First-principles data

When HfZr6CN6 in Cm (+1.5% biaxial strain in the (100) plane, other dimensions held) is calculated with PET-MAD-S 1.6 (machine-learned potential), the ΔE vs. the undeformed cell is 8.771 meV atom⁻¹ and the avg. in-plane stress (+ = tension) is 7.420 GPa.
When Ta₃Nb₂VN₆ in P6̄ (+0.5% [0001] uniaxial strain) is calculated with PET-OMAD-S (machine-learned potential), the ΔE vs. the undeformed cell is 0.433 meV atom⁻¹ and the uniaxial stress (+ tensile, − compressive) is 2.606 GPa.
When SnO in Pmn2₁ (-1% [001] uniaxial strain) is calculated with PBEsol+D3(BJ) (remark: doubtful: it relaxed to a cell whose proportions differ from the given one's by over 8%), the ΔE vs. the undeformed cell is 0.228 meV atom⁻¹ and the uniaxial stress (+ tensile, − compressive) is -0.532 GPa.
When Nb2O5 in Pbam (+1.5% biaxial strain in the (001) plane) is calculated with DFT (r2SCAN), the ΔE vs. the undeformed cell is 2.717 meV atom⁻¹ and the avg. in-plane stress (+ = tension) is 1.765 GPa.
We ran PET-OMat-S (machine-learned potential) on Ag₄CuInSn₂ in Pm ((010) plane strained biaxially by -3%) and found that its ΔE vs. the undeformed cell is 6.783 meV atom⁻¹ and its avg. in-plane stress (+ = tension) is -1.837 GPa.
When KNa₂Cl₃ in Immm (+2% [100] uniaxial strain) is calculated with DFT-PBEsol, the ΔE vs. the undeformed cell is 0.598 meV atom⁻¹ and the uniaxial stress (+ tensile, − compressive) is 0.574 GPa.
We ran MACE-MPA-0+D3(BJ) (machine-learned potential) on BrF₃ in Cmc2₁ ((001) plane strained biaxially by -0.5%) and found that its ΔE vs. the undeformed cell is 0.027 meV atom⁻¹ and its avg. in-plane stress (+ = tension) is -0.047 GPa.
When beta-Ge₃N₄ in P6₃/m (-2% [0001] uniaxial strain) is calculated with PET-MAD-S 1.6 (machine-learned potential), the ΔE vs. the undeformed cell is 6.303 meV atom⁻¹ and the uniaxial stress (+ tensile, − compressive) is -8.162 GPa.
When FeCoNi₂ in Pmmm ((001) plane strained biaxially by -2%) is calculated with EAM (force field), the ΔE vs. the undeformed cell is 9.233 meV atom⁻¹ and the avg. in-plane stress (+ = tension) is -6.796 GPa.
When MnFeAs in P4/nmm (+1.5% [110] uniaxial strain) is calculated with PET-OMat-S (machine-learned potential), the ΔE vs. the undeformed cell is 1.509 meV atom⁻¹ and the uniaxial stress (+ tensile, − compressive) is 2.293 GPa.
When Mn₃AlC in Pm3̄m (-0.8% [110] uniaxial strain) is calculated with MACE-MPA-0 (machine-learned potential), the ΔE vs. the undeformed cell is 0.552 meV atom⁻¹ and the uniaxial stress (+ tensile, − compressive) is -1.961 GPa.
We ran PET-OMat-S (machine-learned potential) on HfTaNbZrO₈ in Cmm2 (+1% [100] uniaxial strain) and found that its ΔE vs. the undeformed cell is 1.364 meV atom⁻¹ and its uniaxial stress (+ tensile, − compressive) is 3.332 GPa.
We ran DFT-PBEsol on SnGe3Si2N8 in Imm2 (+1% biaxial strain in the (001) plane) and found that its ΔE vs. the undeformed cell is 2.005 meV atom⁻¹ and its avg. in-plane stress (+ = tension) is 3.622 GPa.
We ran MEAM (force field) on MnFeNi in I4mm (+0.75% biaxial strain in the (001) plane) and found that its ΔE vs. the undeformed cell is 0.656 meV atom⁻¹ and its avg. in-plane stress (+ = tension) is 1.183 GPa.
We ran DFT (r2SCAN) on PbMg2SeTe2 in Imm2 (-1% uniaxial strain along [010]) and found that its ΔE vs. the undeformed cell is 0.237 meV atom⁻¹ and its uniaxial stress (+ tensile, − compressive) is -0.221 GPa.
When AuCuSn8 in C222 (+1.5% shear strain between [100] and [001]) is calculated with DFT (r2SCAN), the ΔE vs. the undeformed cell is 0.497 meV atom⁻¹ and the shearing stress is 0.452 GPa.
When AlVO₄ in I4̄m2 ((100) plane strained biaxially by -0.5%) is calculated with DFT-PBE, the ΔE vs. the undeformed cell is 0.647 meV atom⁻¹ and the avg. in-plane stress (+ = tension) is -1.685 GPa.
When AuAg₉InSn in P4mm (+2% [001] uniaxial strain) is calculated with PET-OMAD-S (machine-learned potential), the ΔE vs. the undeformed cell is 1.213 meV atom⁻¹ and the uniaxial stress (+ tensile, − compressive) is 1.111 GPa.
We ran DFT-PBE on GeSi₂O₆ in C2 (+2% [100] uniaxial strain) and found that its ΔE vs. the undeformed cell is 1.082 meV atom⁻¹ and its uniaxial stress (+ tensile, − compressive) is 1.275 GPa.
We ran MACE-MPA-0 (machine-learned potential) on Ti3VO8 in Cm (-1% biaxial strain in the (001) plane) and found that its ΔE vs. the undeformed cell is 1.995 meV atom⁻¹ and its avg. in-plane stress (+ = tension) is -2.609 GPa.
When Ge₂Si₃ in Cm ((010) plane strained biaxially by -1%) is calculated with DFT-PBEsol, the ΔE vs. the undeformed cell is 2.566 meV atom⁻¹ and the avg. in-plane stress (+ = tension) is -1.924 GPa.
We ran MACE-MPA-0 (machine-learned potential) on Pb₃Zr₂TiO₉ in Amm2 ((100) plane strained biaxially by -3%) and found that its ΔE vs. the undeformed cell is 16.20 meV atom⁻¹ and its avg. in-plane stress (+ = tension) is -6.604 GPa.
We ran DFT-PBEsol on Cs₂LiGaH₄F₂ in C2/m (-1% [001] uniaxial strain) and found that its ΔE vs. the undeformed cell is 0.311 meV atom⁻¹ and its uniaxial stress (+ tensile, − compressive) is -0.616 GPa.
We ran PET-OMAD-S (machine-learned potential) on HfZrTi₂O₈ in Cm (-1% [010] uniaxial strain) and found that its ΔE vs. the undeformed cell is 0.842 meV atom⁻¹ and its uniaxial stress (+ tensile, − compressive) is -2.070 GPa.
We ran MACE-MPA-0 (machine-learned potential) on MgZn5O6 in Cm (+1.6% biaxial strain in the (001) plane) and found that its ΔE vs. the undeformed cell is 4.002 meV atom⁻¹ and its avg. in-plane stress (+ = tension) is 3.161 GPa.
We ran DFT-PBEsol on CuAlC₂O₆ in R3̄ ((0001) plane strained biaxially by -0.75%) and found that its ΔE vs. the undeformed cell is 0.935 meV atom⁻¹ and its avg. in-plane stress (+ = tension) is -2.227 GPa.
When GeSi₁₁ in P4̄m2 ((001) plane strained biaxially by +3.6%) is calculated with Tersoff (force field), the ΔE vs. the undeformed cell is 22.00 meV atom⁻¹ and the avg. in-plane stress (+ = tension) is 4.716 GPa.
When Sc₃InN₄ in C2/m ((001) plane strained biaxially by +2%) is calculated with DFT (LDA), the ΔE vs. the undeformed cell is 11.58 meV atom⁻¹ and the avg. in-plane stress (+ = tension) is 7.859 GPa.
When spinel MgGa₂O₄ in Fd3̄m ((001) plane strained biaxially by +4.5%, remaining dimensions unchanged) is calculated with DFT (LDA), the ΔE vs. the undeformed cell is 45.30 meV atom⁻¹ and the avg. in-plane stress (+ = tension) is 14.91 GPa.
We ran DFT-PBE on CaCO₃ in Pnma (-1% [001] uniaxial strain) and found that its ΔE vs. the undeformed cell is 0.213 meV atom⁻¹ and its uniaxial stress (+ tensile, − compressive) is -0.393 GPa.
We ran DFT-PBEsol on Cu₂InGaO₄ in P3̄m1 ([0001] axis strained by +2%, remaining dimensions unchanged) and found that its ΔE vs. the undeformed cell is 5.819 meV atom⁻¹ and its uniaxial stress (+ tensile, − compressive) is 7.819 GPa.
When W4S7Te in Cm (-0.8% uniaxial strain along [100]) is calculated with PET-MAD-S 1.6+D3(BJ) (machine-learned potential), the ΔE vs. the undeformed cell is 0.822 meV atom⁻¹ and the uniaxial stress (+ tensile, − compressive) is -1.734 GPa.